Calculated properties

DFT-r2SCAN predicts that monoclinic Nb12 O33 Se1 (space group No. 5) has an electron effective mass along b of 0.43 m_0, an electron m* at 5° relative to the a axis of 6.0 m_0 and a conduction-band effective mass at 5° from the normal to the (001) plane of 14 m_0.
r2SCAN+rVV10 gives monoclinic Er1 K3 S6 Tb2 (space group No. 12) a closest Er–S contact distance of 2.73 Å, a closest Tb–S contact distance of 2.76 Å and a closest K–S contact distance of 3.15 Å.
DFT-r2SCAN gives orthorhombic Ag3 Zr1 (space group No. 59) a real part of the dielectric constant at a wavelength of 633 nm of -1.5 and an Im(ε) at 633 nm of 19.
r2SCAN+rVV10 gives orthorhombic Au2 K4 P1 Sb1 (space group No. 38) an electron effective mass along the a axis of 0.17 m_0, an electron effective mass along b of 0.66 m_0 and a m_e* along c of 0.77 m_0.
r2SCAN+rVV10 gives YScSb2 (space group Pmmn) a ΔH_f of -1.25 eV per atom.
DFT-r2SCAN gives monoclinic ZnNpF6·3H2O (space group No. 15) a ΔH_f of -2.20 eV per atom.
DFT-r2SCAN gives orthorhombic Ca1 Ga1 S4 Sc1 (space group No. 74) an energy separation ΔE to the next valence band of 0.08 eV.
DFT-r2SCAN predicts that tetragonal F1 La1 S2 Sr1 (space group No. 129) has an avg. Bader charge (Sr) of 1.66 e, an avg. Bader charge (La) of 1.89 e, an avg. Bader charge (S) of -1.34 e and an avg. Bader charge (F) of -0.86 e.
DFT-r2SCAN gives orthorhombic Ga3 Ni5 Sn2 (space group No. 63) an ω_p of 4.50 eV, an rms band velocity at the Fermi level of 5.31 ×10⁵ m/s, a bulk resistivity × electron mean free path of 13.6 ×10⁻¹⁶ Ω m², a minimum plasma energy ħω_p of 3.72 eV, a maximum Drude plasma frequency of 5.76 eV and a ρλ product along the best axis of 9.07 ×10⁻¹⁶ Ω m².
DFT-r2SCAN predicts that tetragonal Ni4 Pd1 Pt3 (space group No. 123) has a Ni 3d partial density of states at the Fermi level per eV per Ni atom of 1.12, a Pd 4d partial density of states at the Fermi level per eV per Pd atom of 0.43 and a Pt 5d partial density of states at the Fermi level per eV per Pt atom of 0.49.
DFT-r2SCAN predicts that MgIrAl2 (space group Cmcm) has an ε″ (interband, 0.5 eV) of 59, an ε″ (interband, 0.75 eV) of 34, an ε″ (interband, 1 eV) of 27, an ε″ (interband, 1.25 eV) of 27, an ε″ (interband, 1.5 eV) of 22 and an ε″ (interband, 2 eV) of 14.
r2SCAN shifted to the HSE06 gap predicts that GdYAg2O4 (space group P-3m1) has a static index of refraction (electronic only) of 2.09, an ε_∞ of 4.37, an index of refraction n for 589 nm light of 2.16, a static electronic birefringence of 0.070, a birefringence Δn at 589 nm of 0.092 and an Abbe value of 20.